## HfO20Sn6Ti3 in Cmmm
DFT (r2SCAN) results
volume: 11.7 Å^3/atom

## Al11NO15 in P1
hybrid DFT (HSE06) results
theoretical electronic band gap: 6.00 eV